Relaxed structures from a DFT study of interstitial Na at the coherent twin boundary on (111) in GaP (F-43m); a rotation twin

They can include metastable forms, forms that only their symmetry keeps from distorting, and reference structures, such as a clean host or a free molecule. Many lattices were held, and may come from another functional. Learned potentials proposed many of the starting structures, and made any amorphous part.

A periodic cell with the fault and a point defect at one site (144 Ga, 1 Na and 144 P atoms, charge +1), relaxed in r2SCAN:
289
Lattice="11.5961 -6.695 0 0 13.3901 0 0 0 37.8991" pbc="T T T"
Na 1.933 1.116 1.571
P 9.643 -3.334 2.354
P 3.958 -0.052 2.396
P 7.749 0.001 2.355
P 11.589 0.015 2.355
P 9.657 3.334 2.354
P 5.823 3.362 2.354
P 1.935 3.453 2.396
P 11.506 6.643 2.395
P 3.876 6.71 2.355
P 7.716 6.697 2.354
P 1.935 10.017 2.354
P 5.808 10.029 2.355
Ga 11.535 -4.425 3.208
Ga 5.884 -1.163 3.192
Ga 9.672 -1.107 3.163
Ga 7.736 2.223 3.163
Ga 11.588 2.235 3.163
Ga 3.932 2.269 3.208
Ga 9.581 5.532 3.191
Ga 5.793 5.588 3.163
Ga 1.934 5.676 3.192
Ga 3.878 8.929 3.163
Ga 7.73 8.918 3.163
Ga 1.935 12.201 3.208
P 7.731 -4.463 5.524
P 5.81 -1.122 5.542
P 9.665 -1.114 5.524
P 7.734 2.231 5.524
P 1.934 5.591 5.542
P 5.8 5.581 5.524
P 9.655 5.574 5.542
P 0.001 8.926 5.524
P 3.869 8.926 5.524
P 1.934 12.266 5.55
P 11.591 -4.46 5.55
P 3.874 2.236 5.55
Ga 7.743 -2.237 6.33
Ga 11.594 -2.22 6.329
Ga 1.935 1.116 6.323
Ga 5.812 1.113 6.329
Ga 9.665 1.116 6.321
Ga 3.871 4.475 6.329
Ga 7.724 4.458 6.33
Ga 11.59 4.454 6.329
Ga 1.935 7.822 6.33
Ga 5.8 7.81 6.321
Ga 9.653 7.808 6.329
Ga 3.876 11.149 6.329
P 3.87 -2.234 8.684
P 7.737 -2.234 8.685
P 1.935 1.115 8.679
P 5.803 1.113 8.684
P 9.666 1.115 8.679
P 0.003 4.465 8.684
P 3.868 4.465 8.684
P 7.73 4.461 8.685
P 1.935 7.815 8.685
P 5.801 7.81 8.679
P 9.663 7.809 8.684
P 0 11.156 8.684
Ga 5.803 -3.35 9.48
Ga 9.668 -3.349 9.482
Ga 0.002 -0.002 9.477
Ga 3.869 -0.001 9.477
Ga 7.736 -0.002 9.48
Ga 1.935 3.348 9.477
Ga 5.799 3.346 9.481
Ga 9.664 3.345 9.48
Ga 0.002 6.698 9.48
Ga 3.868 6.698 9.48
Ga 7.731 6.693 9.48
Ga 1.935 10.044 9.481
P 5.8 -3.348 11.85
P 0.001 -0.001 11.848
P 3.866 -0.001 11.848
P 1.934 3.347 11.848
P 9.666 -3.349 11.851
P 7.733 -0.001 11.85
P 5.798 3.346 11.851
P 9.664 3.346 11.85
P 0.001 6.695 11.85
P 3.867 6.695 11.85
P 7.731 6.694 11.85
P 1.934 10.043 11.851
Ga 9.664 -5.581 12.641
Ga 3.867 -2.232 12.641
Ga 7.732 -2.233 12.641
Ga 1.934 1.115 12.64
Ga 5.799 1.114 12.641
Ga 9.664 1.115 12.642
Ga 0.002 4.463 12.641
Ga 3.865 4.463 12.641
Ga 7.731 4.462 12.641
Ga 1.934 7.811 12.642
Ga 5.799 7.81 12.642
Ga 0 11.158 12.641
P 9.664 -5.581 15
P 3.866 -2.233 15
P 7.731 -2.233 15.001
P 1.933 1.115 15
P 5.799 1.114 15
P 9.664 1.115 15.001
P 0.001 4.462 15
P 3.866 4.462 15
P 7.731 4.462 15.001
P 1.933 7.81 15.001
P 5.799 7.81 15.001
P 0 11.158 15
Ga 7.731 -4.465 15.788
Ga 1.933 -1.117 15.787
Ga 5.798 -1.117 15.788
Ga 9.663 -1.117 15.788
Ga 0 2.231 15.787
Ga 3.865 2.23 15.787
Ga 7.731 2.23 15.788
Ga 1.933 5.578 15.788
Ga 5.798 5.578 15.788
Ga 9.663 5.578 15.788
Ga 0 8.926 15.788
Ga 3.865 8.926 15.788
P 11.595 -4.464 18.15
P 5.797 -1.117 18.151
P 9.662 -1.117 18.151
P 3.864 2.231 18.15
P 7.729 2.231 18.151
P 11.595 2.231 18.151
P 1.931 5.578 18.15
P 5.796 5.578 18.15
P 9.662 5.578 18.151
P 3.864 8.926 18.151
P 7.729 8.926 18.151
P 1.931 12.273 18.15
Ga 9.662 -3.349 18.936
Ga 3.864 -0.001 18.937
Ga 7.729 -0.001 18.936
Ga 11.595 -0.001 18.937
Ga 1.931 3.346 18.936
Ga 5.796 3.346 18.937
Ga 9.661 3.347 18.936
Ga 3.863 6.694 18.936
Ga 7.729 6.694 18.936
Ga 11.595 6.694 18.937
Ga 1.931 10.042 18.937
Ga 5.796 10.042 18.937
P 11.595 -6.695 21.302
P 5.797 -3.348 21.301
P 9.662 -3.348 21.301
P 3.864 0 21.301
P 7.729 0 21.301
P 11.595 0 21.301
P 1.931 3.347 21.301
P 5.796 3.347 21.301
P 9.662 3.348 21.301
P 3.864 6.695 21.301
P 7.729 6.695 21.301
P 1.931 10.043 21.301
Ga 9.662 -5.579 22.086
Ga 3.863 -2.232 22.086
Ga 7.729 -2.232 22.086
Ga 11.595 -2.232 22.086
Ga 1.931 1.116 22.086
Ga 5.796 1.115 22.086
Ga 9.662 1.116 22.085
Ga 3.863 4.463 22.086
Ga 7.729 4.463 22.085
Ga 11.594 4.463 22.086
Ga 1.931 7.811 22.086
Ga 5.796 7.811 22.085
P 9.662 -5.579 24.452
P 3.864 -2.231 24.452
P 7.729 -2.231 24.452
P 11.594 -2.231 24.453
P 1.931 1.116 24.453
P 5.796 1.116 24.452
P 9.662 1.116 24.451
P 3.864 4.464 24.452
P 7.729 4.464 24.452
P 11.595 4.464 24.453
P 1.931 7.811 24.452
P 5.797 7.811 24.451
Ga 7.729 -4.463 25.234
Ga 11.594 -4.463 25.236
Ga 1.931 -1.116 25.235
Ga 5.796 -1.115 25.235
Ga 9.661 -1.115 25.234
Ga 3.864 2.232 25.235
Ga 7.73 2.232 25.234
Ga 11.594 2.232 25.234
Ga 1.931 5.58 25.235
Ga 5.796 5.58 25.234
Ga 9.661 5.579 25.235
Ga 3.864 8.927 25.234
P 7.728 -4.463 27.601
P 11.594 -4.462 27.603
P 1.931 -1.116 27.603
P 5.797 -1.115 27.602
P 9.661 -1.114 27.602
P 3.864 2.233 27.603
P 7.731 2.232 27.601
P 11.594 2.232 27.602
P 1.931 5.58 27.602
P 5.797 5.581 27.601
P 9.662 5.58 27.602
P 3.865 8.927 27.602
Ga 11.594 -6.695 28.389
Ga 5.796 -3.346 28.389
Ga 9.66 -3.346 28.386
Ga 3.865 0.001 28.389
Ga 7.729 0.001 28.39
Ga 11.594 0 28.389
Ga 1.931 3.349 28.389
Ga 5.799 3.35 28.386
Ga 9.662 3.349 28.39
Ga 3.864 6.695 28.39
Ga 7.729 6.696 28.39
Ga 1.931 10.041 28.387
P 11.595 -6.694 30.772
P 5.796 -3.346 30.772
P 9.658 -3.343 30.768
P 3.865 0.001 30.773
P 7.729 0.003 30.772
P 11.595 0 30.773
P 1.932 3.35 30.772
P 9.664 3.349 30.773
P 5.803 3.352 30.768
P 3.865 6.695 30.773
P 7.731 6.698 30.772
P 1.932 10.038 30.768
Ga 11.589 -4.458 31.544
Ga 3.871 2.237 31.544
Ga 1.932 12.269 31.544
Ga 7.728 -4.461 31.555
Ga 5.798 -1.114 31.556
Ga 9.661 -1.113 31.555
Ga 7.732 2.234 31.555
Ga 1.932 5.582 31.556
Ga 5.799 5.582 31.555
Ga 9.662 5.58 31.556
Ga -0.001 8.926 31.555
Ga 3.865 8.926 31.555
P 7.727 -4.459 33.926
P 11.583 -4.454 33.915
P 5.801 -1.115 33.928
P 9.66 -1.111 33.926
P 3.878 2.241 33.915
P 7.735 2.236 33.926
P 1.933 5.584 33.928
P 5.802 5.583 33.926
P 9.661 5.58 33.928
P 0 8.924 33.926
P 3.866 8.924 33.926
P 1.933 12.26 33.915
Ga 1.933 1.117 34.616
Ga 3.871 -2.236 34.704
Ga 7.733 -2.23 34.715
Ga 11.594 -2.222 34.703
Ga 5.806 1.116 34.703
Ga 9.663 1.118 34.715
Ga 3.868 4.473 34.704
Ga 7.73 4.464 34.715
Ga 11.591 4.459 34.703
Ga 1.933 7.815 34.715
Ga 5.798 7.812 34.714
Ga 9.655 7.812 34.703
P 1.934 1.117 36.985
P 7.735 -2.231 37.089
P 11.579 -2.211 37.079
P 5.825 1.124 37.078
P 9.665 1.118 37.089
P 11.59 4.439 37.078
P 3.885 4.484 37.079
P 7.729 4.464 37.089
P 1.934 7.816 37.089
P 5.799 7.812 37.088
P 9.639 7.819 37.079
P 3.874 11.134 37.079
Ga 3.932 -0.037 37.833
Ga 1.934 3.425 37.833
Ga 11.532 6.658 37.832
Ga 5.813 -3.354 37.883
Ga 9.663 -3.345 37.883
Ga 7.745 -0.005 37.883
Ga 9.652 3.342 37.883
Ga 5.801 3.35 37.884
Ga 0.001 6.712 37.884
Ga 3.867 6.712 37.883
Ga 7.719 6.689 37.883
Ga 1.934 10.042 37.883

A periodic cell with the fault and a point defect at one site (144 Ga, 1 Na and 144 P atoms, charge +1), relaxed in r2SCAN:
289
Lattice="11.5961 -6.695 0 0 13.3901 0 0 0 37.8991" pbc="T T T"
P 5.802 -3.347 2.343
P 9.668 -3.349 2.344
P 0.006 0 2.343
P 3.871 -0.001 2.343
P 7.736 -0.001 2.344
P 1.939 3.346 2.343
P 5.805 3.348 2.343
P 9.669 3.346 2.343
P 0.006 6.692 2.343
P 3.871 6.694 2.344
P 7.736 6.694 2.344
P 1.938 10.041 2.344
Ga 7.734 -4.463 3.123
Ga 1.938 -1.117 3.124
Ga 5.803 -1.116 3.126
Ga 9.668 -1.117 3.125
Ga 0.005 2.231 3.125
Ga 3.873 2.232 3.123
Ga 7.737 2.231 3.125
Ga 1.939 5.578 3.125
Ga 5.803 5.579 3.126
Ga 9.669 5.578 3.124
Ga 0.005 8.924 3.123
Ga 3.87 8.926 3.125
P 7.731 -4.46 5.493
P 1.937 -1.115 5.496
P 5.802 -1.113 5.497
P 9.667 -1.116 5.496
P 0.005 2.234 5.496
P 3.875 2.236 5.493
P 7.737 2.233 5.496
P 1.938 5.579 5.497
P 5.803 5.582 5.497
P 9.667 5.58 5.495
P 0.004 8.922 5.494
P 3.869 8.928 5.496
Ga 9.662 -5.575 6.267
Ga 3.87 -2.231 6.276
Ga 7.734 -2.229 6.278
Ga 1.943 1.12 6.267
Ga 5.805 1.118 6.278
Ga 9.667 1.115 6.278
Ga 0.005 4.466 6.276
Ga 3.871 4.466 6.278
Ga 7.735 4.464 6.276
Ga 1.938 7.81 6.278
Ga 5.8 7.813 6.278
Ga 0.004 11.153 6.267
P 9.653 -5.569 8.638
P 3.87 -2.229 8.648
P 7.731 -2.227 8.65
P 1.948 1.127 8.639
P 9.667 1.115 8.65
P 0.003 4.469 8.648
P 7.731 4.465 8.648
P 1.935 7.811 8.65
P 5.798 7.816 8.65
P 0.002 11.147 8.639
P 5.805 1.121 8.65
P 3.871 4.469 8.65
Ga 0.003 0.003 9.348
Ga 5.801 -3.344 9.441
Ga 9.665 -3.337 9.432
Ga 3.876 0.001 9.431
Ga 7.734 0.003 9.442
Ga 9.659 3.345 9.432
Ga 1.937 3.359 9.432
Ga 5.8 3.351 9.442
Ga 0.003 6.699 9.442
Ga 3.868 6.699 9.442
Ga 7.726 6.695 9.431
Ga 1.942 10.041 9.431
P 0 0.002 11.729
P 5.796 -3.34 11.827
P 9.656 -3.318 11.818
P 3.891 -0.001 11.818
P 7.73 0.006 11.827
P 9.645 3.333 11.818
P 1.941 3.377 11.819
P 5.801 3.355 11.828
P 0 6.695 11.828
P 3.866 6.701 11.828
P 7.706 6.694 11.818
P 1.952 10.028 11.818
Ga 9.598 -5.537 12.576
Ga 3.867 -2.227 12.624
Ga 7.718 -2.219 12.623
Ga 5.811 1.128 12.623
Ga 9.664 1.105 12.623
Ga 1.998 1.158 12.577
Ga 0 4.468 12.624
Ga 3.878 4.477 12.623
Ga 7.73 4.468 12.624
Ga 1.932 7.801 12.623
Ga 5.786 7.824 12.624
Ga 0 11.084 12.577
Na -0.001 0.002 14.214
P 9.57 -5.524 15.035
P 3.887 -2.24 14.992
P 7.72 -2.212 14.992
P 11.594 -2.202 14.993
P 5.813 1.121 14.992
P 9.651 1.105 14.992
P 2.023 1.171 15.036
P 11.594 4.36 15.036
P 3.872 4.484 14.992
P 7.705 4.455 14.993
P 1.94 7.8 14.992
P 5.778 7.816 14.993
Ga 7.645 -4.411 15.83
Ga 11.594 -4.386 15.847
Ga 1.995 -1.151 15.849
Ga 5.799 -1.101 15.801
Ga 9.651 -1.115 15.801
Ga 11.594 2.136 15.831
Ga 7.736 2.228 15.801
Ga 3.947 2.285 15.83
Ga 9.597 5.545 15.848
Ga 1.94 5.58 15.801
Ga 5.793 5.595 15.802
Ga 3.855 8.923 15.802
P 7.714 -4.455 18.18
P 11.59 -4.453 18.188
P 1.934 -1.118 18.19
P 5.793 -1.113 18.162
P 9.655 -1.113 18.162
P 3.871 2.241 18.18
P 7.726 2.232 18.162
P 11.59 2.221 18.181
P 1.929 5.581 18.162
P 5.792 5.583 18.162
P 9.651 5.577 18.189
P 3.859 8.927 18.163
Ga 11.591 -6.693 18.962
Ga 9.649 -3.337 18.967
Ga 3.871 0.006 18.968
Ga 7.724 0.002 18.959
Ga 11.59 -0.011 18.968
Ga 9.655 3.337 18.968
Ga 1.936 3.357 18.967
Ga 5.803 3.355 18.97
Ga 3.859 6.696 18.959
Ga 7.713 6.7 18.968
Ga 1.93 10.032 18.968
Ga 5.782 10.05 18.969
P 9.654 -3.346 21.324
P 3.861 0.001 21.324
P 7.724 0 21.318
P 11.589 -0.004 21.324
P 1.928 3.348 21.323
P 5.795 3.349 21.325
P 9.657 3.345 21.324
P 3.859 6.695 21.318
P 7.722 6.696 21.324
P 11.589 6.695 21.319
P 1.926 10.039 21.324
P 5.788 10.044 21.325
Ga 7.722 -2.23 22.114
Ga 11.589 -2.234 22.115
Ga 1.927 1.116 22.112
Ga 5.794 1.117 22.114
Ga 9.656 1.112 22.114
Ga 3.861 4.465 22.114
Ga 7.726 4.464 22.116
Ga 11.59 4.462 22.112
Ga 1.927 7.807 22.114
Ga 5.789 7.812 22.114
Ga 9.656 7.811 22.112
Ga 3.857 11.159 22.116
P 7.724 -2.234 24.473
P 11.59 -2.235 24.473
P 1.926 1.113 24.471
P 5.793 1.113 24.472
P 9.657 1.112 24.473
P 3.86 4.461 24.472
P 7.726 4.461 24.474
P 11.59 4.461 24.471
P 1.927 7.807 24.473
P 5.791 7.808 24.473
P 9.658 7.808 24.471
P 3.859 11.156 24.474
Ga 11.59 -4.466 25.261
Ga 5.792 -1.118 25.262
Ga 9.657 -1.119 25.262
Ga 3.859 2.229 25.261
Ga 7.726 2.229 25.262
Ga 11.59 2.229 25.26
Ga 1.927 5.576 25.262
Ga 5.792 5.577 25.262
Ga 9.658 5.577 25.262
Ga 3.859 8.924 25.262
Ga 7.725 8.924 25.261
Ga 1.926 12.272 25.262
P 11.593 -4.467 27.621
P 5.795 -1.119 27.621
P 9.66 -1.12 27.621
P 3.862 2.228 27.62
P 7.728 2.228 27.621
P 11.593 2.228 27.62
P 1.929 5.575 27.621
P 5.795 5.575 27.621
P 9.661 5.576 27.621
P 3.862 8.923 27.622
P 7.727 8.923 27.62
P 1.929 12.271 27.621
Ga 9.66 -3.351 28.414
Ga 3.862 -0.004 28.414
Ga 7.728 -0.003 28.414
Ga 11.593 -0.003 28.414
Ga 1.93 3.344 28.414
Ga 5.795 3.344 28.414
Ga 9.661 3.344 28.414
Ga 3.862 6.691 28.414
Ga 7.728 6.692 28.414
Ga 11.593 6.692 28.415
Ga 1.929 10.039 28.414
Ga 5.795 10.039 28.415
P 9.663 -3.35 30.788
P 3.865 -0.002 30.788
P 7.731 -0.002 30.788
P 1.933 3.345 30.788
P 5.798 3.345 30.789
P 9.663 3.345 30.788
P 0 6.693 30.789
P 3.865 6.693 30.788
P 7.731 6.693 30.788
P 1.933 10.04 30.788
P 5.798 10.04 30.789
P 0 13.388 30.789
Ga 5.798 -1.118 31.576
Ga 9.663 -1.118 31.577
Ga 0 2.23 31.576
Ga 3.865 2.23 31.577
Ga 7.731 2.23 31.576
Ga 1.933 5.577 31.576
Ga 5.798 5.577 31.576
Ga 9.663 5.577 31.576
Ga 0 8.925 31.576
Ga 3.865 8.924 31.577
Ga 7.731 8.925 31.577
Ga 1.933 12.272 31.577
P 7.734 -4.465 33.94
P 1.936 -1.118 33.94
P 5.801 -1.117 33.94
P 9.666 -1.118 33.94
P 0.003 2.23 33.94
P 3.868 2.23 33.94
P 7.734 2.23 33.94
P 1.935 5.577 33.94
P 5.801 5.578 33.94
P 9.667 5.578 33.94
P 0.003 8.925 33.94
P 3.868 8.925 33.94
Ga 9.666 -5.58 34.724
Ga 3.868 -2.233 34.724
Ga 7.734 -2.233 34.724
Ga 1.936 1.114 34.724
Ga 5.801 1.114 34.724
Ga 9.666 1.115 34.724
Ga 0.003 4.461 34.724
Ga 3.868 4.462 34.724
Ga 7.734 4.462 34.724
Ga 1.936 7.809 34.724
Ga 5.801 7.809 34.725
Ga 0.003 11.156 34.724
P 9.668 -5.581 37.091
P 3.869 -2.233 37.091
P 7.736 -2.233 37.091
P 1.939 1.114 37.091
P 5.804 1.115 37.091
P 9.668 1.114 37.091
P 0.005 4.462 37.091
P 3.87 4.462 37.091
P 7.737 4.462 37.09
P 1.939 7.809 37.091
P 5.803 7.81 37.091
P 0.005 11.157 37.091
Ga 5.803 -3.347 37.873
Ga 9.669 -3.349 37.874
Ga 0.006 -0.001 37.873
Ga 3.871 -0.001 37.874
Ga 7.736 -0.002 37.874
Ga 1.938 3.346 37.874
Ga 5.804 3.348 37.873
Ga 9.669 3.346 37.874
Ga 0.005 6.694 37.873
Ga 3.871 6.694 37.874
Ga 7.736 6.694 37.874
Ga 1.937 10.041 37.874

A periodic cell with the fault and a point defect at one site (144 Ga, 1 Na and 144 P atoms, charge +1), relaxed in r2SCAN:
289
Lattice="11.5961 -6.695 0 0 13.3901 0 0 0 37.8991" pbc="T T T"
P 9.661 -3.345 2.338
P -0.001 0 2.34
P 3.867 -0.014 2.326
P 7.735 -0.001 2.341
P 11.594 0.003 2.338
P 1.921 3.356 2.326
P 5.814 3.356 2.326
P 9.669 3.35 2.338
P 3.867 6.699 2.341
P 7.736 6.698 2.338
P 1.935 10.04 2.338
P 5.8 10.04 2.338
Ga 3.868 2.233 3.027
Ga 7.733 -4.462 3.126
Ga 11.59 -4.463 3.116
Ga 5.805 -1.121 3.116
Ga 9.667 -1.116 3.127
Ga 7.741 2.231 3.115
Ga 1.932 5.588 3.116
Ga 5.803 5.588 3.115
Ga 9.664 5.579 3.127
Ga 0.002 8.928 3.126
Ga 3.867 8.93 3.127
Ga 1.93 12.269 3.115
P 3.868 2.233 5.396
P 7.733 -4.462 5.5
P 11.572 -4.455 5.49
P 5.808 -1.14 5.491
P 9.669 -1.116 5.501
P 7.76 2.24 5.491
P 1.916 5.6 5.491
P 5.82 5.6 5.491
P 9.664 5.579 5.501
P 0.003 8.928 5.5
P 3.868 8.932 5.501
P 1.928 12.25 5.49
Ga 1.869 1.079 6.243
Ga 5.867 1.079 6.243
Ga 3.868 4.542 6.243
Ga 3.868 -2.232 6.296
Ga 7.747 -2.238 6.295
Ga 9.68 1.11 6.295
Ga 0.001 4.466 6.296
Ga 7.736 4.466 6.296
Ga 11.586 4.457 6.295
Ga 1.936 7.828 6.294
Ga 5.801 7.827 6.295
Ga 9.653 7.805 6.295
Na 3.868 2.233 7.879
P 7.742 -2.246 8.664
P 11.575 -2.217 8.665
P 1.843 1.064 8.703
P 5.892 1.065 8.703
P 9.683 1.117 8.664
P 11.591 4.449 8.664
P 7.757 4.478 8.665
P 3.868 4.571 8.703
P 1.926 7.827 8.664
P 5.81 7.827 8.664
P 9.649 7.813 8.664
P 3.868 11.133 8.665
Ga 9.662 -3.357 9.479
Ga 5.812 -3.344 9.479
Ga 3.868 -0.072 9.522
Ga 7.817 -0.048 9.505
Ga 9.67 3.338 9.479
Ga 1.871 3.386 9.522
Ga 5.865 3.386 9.523
Ga 11.515 6.648 9.505
Ga 0.01 6.705 9.479
Ga 7.726 6.705 9.479
Ga 3.868 6.794 9.505
Ga 1.925 10.046 9.479
P 5.802 -3.344 11.851
P 9.666 -3.35 11.852
P 3.867 -0.006 11.875
P 7.746 -0.007 11.866
P 9.665 3.345 11.851
P 1.929 3.352 11.875
P 5.806 3.352 11.875
P 0.005 6.697 11.851
P 3.867 6.711 11.866
P 7.73 6.697 11.852
P 11.585 6.689 11.866
P 1.933 10.046 11.851
Ga 7.735 -2.239 12.656
Ga 11.587 -2.225 12.659
Ga 1.926 1.112 12.65
Ga 5.809 1.111 12.65
Ga 9.673 1.118 12.656
Ga 3.867 4.475 12.65
Ga 7.743 4.47 12.658
Ga 1.929 7.818 12.656
Ga 5.805 7.818 12.656
Ga 9.657 7.813 12.657
Ga 3.867 11.147 12.659
Ga -0.001 11.151 12.656
P 9.663 -5.578 15.012
P 7.732 -2.234 15.012
P 11.594 -2.229 15.013
P 1.931 1.115 15.007
P 5.802 1.115 15.007
P 9.667 1.117 15.012
P 3.867 4.467 15.007
P 7.734 4.465 15.013
P 1.932 7.813 15.012
P 5.801 7.813 15.012
P 0 11.157 15.012
P 3.867 11.156 15.013
Ga 7.732 -4.463 15.807
Ga 1.934 -1.117 15.801
Ga 5.8 -1.117 15.801
Ga 9.662 -1.115 15.804
Ga -0.001 2.233 15.801
Ga 3.866 2.232 15.795
Ga 7.734 2.232 15.801
Ga 1.933 5.581 15.801
Ga 5.8 5.582 15.801
Ga 9.666 5.58 15.804
Ga 0.001 8.928 15.807
Ga 3.866 8.925 15.804
P 7.73 -4.463 18.164
P 1.933 -1.116 18.16
P 5.798 -1.116 18.16
P 9.662 -1.115 18.163
P 0 2.232 18.16
P 3.865 2.232 18.156
P 7.731 2.232 18.16
P 1.933 5.579 18.16
P 5.798 5.579 18.16
P 9.664 5.58 18.163
P 0 8.927 18.164
P 3.865 8.926 18.163
Ga 3.865 0.001 18.949
Ga 1.933 3.347 18.949
Ga 5.797 3.347 18.948
Ga 5.797 -3.347 18.951
Ga 9.663 -3.347 18.952
Ga 0 0 18.951
Ga 7.73 0 18.951
Ga 9.663 3.348 18.952
Ga 0 6.695 18.951
Ga 3.865 6.694 18.951
Ga 7.73 6.695 18.952
Ga 1.933 10.043 18.952
P 5.796 -3.348 21.312
P 9.662 -3.348 21.312
P -0.001 0 21.312
P 3.864 0 21.31
P 7.729 0 21.312
P 11.595 0 21.312
P 1.932 3.347 21.31
P 5.796 3.347 21.31
P 9.662 3.347 21.312
P 3.864 6.694 21.312
P 7.729 6.695 21.312
P 1.931 10.042 21.312
Ga 9.662 -5.579 22.099
Ga 3.864 -2.232 22.099
Ga 7.729 -2.232 22.099
Ga 1.932 1.116 22.099
Ga 5.796 1.116 22.099
Ga 9.662 1.116 22.099
Ga -0.001 4.463 22.099
Ga 3.864 4.462 22.099
Ga 7.729 4.463 22.099
Ga 11.595 4.463 22.099
Ga 1.931 7.81 22.099
Ga 5.796 7.81 22.099
P 7.728 -2.232 24.462
P 11.594 -2.232 24.462
P 1.93 1.115 24.462
P 5.796 1.115 24.462
P 9.661 1.115 24.462
P 3.863 4.463 24.462
P 7.728 4.463 24.462
P 11.594 4.463 24.462
P 1.93 7.81 24.462
P 5.796 7.81 24.462
P 9.661 7.81 24.462
P 3.863 11.158 24.462
Ga 11.594 -4.464 25.248
Ga 5.795 -1.116 25.248
Ga 9.661 -1.117 25.248
Ga 3.863 2.231 25.248
Ga 7.728 2.231 25.248
Ga 11.594 2.231 25.248
Ga 1.93 5.578 25.248
Ga 5.796 5.579 25.248
Ga 9.661 5.579 25.248
Ga 3.863 8.926 25.248
Ga 7.729 8.926 25.248
Ga 1.931 12.273 25.248
P 11.593 -4.464 27.611
P 5.795 -1.117 27.611
P 9.66 -1.117 27.612
P 3.863 2.231 27.611
P 7.728 2.231 27.611
P 11.593 2.231 27.612
P 1.93 5.578 27.611
P 5.796 5.579 27.611
P 9.661 5.579 27.611
P 3.863 8.926 27.611
P 7.728 8.926 27.612
P 1.93 12.273 27.611
Ga 9.661 -3.348 28.402
Ga 3.863 -0.001 28.401
Ga 7.728 -0.001 28.401
Ga 11.593 -0.001 28.402
Ga 1.93 3.347 28.401
Ga 5.795 3.347 28.402
Ga 9.661 3.347 28.401
Ga 3.863 6.694 28.401
Ga 7.728 6.694 28.401
Ga 11.594 6.694 28.401
Ga 1.93 10.042 28.401
Ga 5.795 10.042 28.402
P 11.595 -6.695 30.779
P 9.661 -3.348 30.78
P 3.863 0 30.78
P 7.728 0 30.779
P 11.594 0 30.78
P 1.931 3.347 30.78
P 5.796 3.347 30.78
P 9.662 3.347 30.78
P 3.863 6.694 30.779
P 7.729 6.695 30.78
P 1.931 10.042 30.78
P 5.796 10.042 30.78
Ga 7.729 -4.464 31.565
Ga 11.594 -4.463 31.564
Ga 5.796 -1.116 31.564
Ga 9.661 -1.116 31.564
Ga 3.863 2.231 31.565
Ga 7.729 2.231 31.564
Ga 11.594 2.232 31.565
Ga 1.931 5.579 31.564
Ga 5.796 5.579 31.564
Ga 9.662 5.579 31.564
Ga 3.863 8.925 31.564
Ga 1.931 12.274 31.564
P 7.73 -4.463 33.932
P 1.932 -1.116 33.931
P 5.797 -1.116 33.931
P 9.661 -1.115 33.931
P -0.001 2.232 33.931
P 3.865 2.232 33.932
P 7.73 2.232 33.931
P 1.931 5.579 33.931
P 5.798 5.579 33.931
P 9.664 5.58 33.93
P -0.001 8.926 33.932
P 3.865 8.925 33.93
Ga 9.663 -5.579 34.713
Ga 7.73 -2.231 34.713
Ga 11.593 -2.231 34.709
Ga 1.932 1.116 34.712
Ga 5.798 1.115 34.712
Ga 9.662 1.116 34.713
Ga 3.864 4.464 34.712
Ga 7.732 4.465 34.709
Ga 1.932 7.81 34.713
Ga 5.798 7.81 34.713
Ga 0 11.158 34.713
Ga 3.864 11.156 34.709
P 9.665 -5.578 37.084
P 7.73 -2.231 37.084
P 11.592 -2.229 37.079
P 1.933 1.116 37.083
P 5.8 1.116 37.083
P 9.663 1.117 37.084
P 3.866 4.465 37.083
P 7.736 4.466 37.079
P 1.933 7.81 37.084
P 5.799 7.81 37.084
P 0.002 11.159 37.084
P 3.866 11.154 37.079
Ga 5.799 -3.349 37.864
Ga 9.662 -3.347 37.864
Ga 0 0 37.865
Ga 3.866 -0.006 37.853
Ga 7.732 0 37.866
Ga 9.666 3.349 37.864
Ga 1.927 3.352 37.853
Ga 5.805 3.352 37.853
Ga -0.001 6.697 37.864
Ga 3.866 6.696 37.866
Ga 7.733 6.697 37.864
Ga 1.933 10.041 37.864
